With PBEsol ΔSCF on r²SCAN+rVV10 geometries, we obtain for a surface Al atom (bonded to 2 F and 3 O; 1.5 Å below the surface's top heavy atom) of amorphous Al2O3 surface at a coverage of 7.2 F atoms per nm² (remark: its lab check passed, but had no case like this; one small patch, and a learned potential made the glass; the surface is metastable, as it has a lower form; its calibration, in a metal, may not carry over) a core-level Al 2p3/2 binding energy (from the vacuum level, calibrated to one measured line) of 80.81 eV.
Calculations on a surface Al atom (bonded to 6 Ru and 4 Al, and to I and Ti of the adsorbate; 0.1 Å below the adsorbate-free surface's top heavy atom; one of 2 alike) beside reacted TiI4 (split into I3Ti (on Al and Ru) and I (on Al and Ru)) on bare (110) face of RuAl (at a coverage of 1.00/nm²) with RPBE ΔSCF on r²SCAN+rVV10 geometries (remark: its lab check passed, but had no case like this; its calibration, in a metal, may not carry over; other products may be lower) yield a core-level Al 2p3/2 binding energy (from the Fermi level, calibrated to one measured line) of 72.08 eV.
Calculations on the AlN (10-10) face with all top aluminum sites singly occupied by NH2 and all top nitrogen sites singly occupied by hydrogen with PBEsol ΔSCF on r²SCAN+rVV10 geometries (remark: its lab check passed, but had no case like this; its calibration, in a metal, may not carry over) yield a core-level Al 2p3/2 binding energy (interior line, about 6 Å deep, from the vacuum level, calibrated to one measured line) of 77.21 eV.